Calculated properties

PET-MAD-S 1.6 (machine-learned potential) gives MoAs2 [C2/m] (-0.8% biaxial strain in the (001) plane) (remark: without LO-TO splitting) a top optical phonon of 276 cm⁻¹.
r2SCAN+D3(BJ) gives Sn3SeS5 [P3m1, #156] (+0.75% biaxial strain in the (0001) plane) a lattice constant a of 3.715 Å, a lattice constant c of 17.89 Å, a density of 4.626 g/cm³, a mean distance to the nearest neighbour of 2.596 Å, a shortest distance from Se to its first shell of neighbours of 2.677 Å and a longest distance from Se to its first shell of neighbours of 2.677 Å.
r2SCAN+D4 predicts that AlGaIn2P4 [I-4, #82] has a static permittivity of 11.5.
PET-MAD-S 1.6 (machine-learned potential) predicts that ZnPtSc [P-62m, #189] has an elastic constant C44 of 48.30 GPa, a Poisson's ratio (Hill average) of 0.384, a longitudinal speed of sound in a polycrystal of 4.012 km/s, a transverse speed of sound in a polycrystal of 1.739 km/s and an elastic Debye temperature of 226.7 K.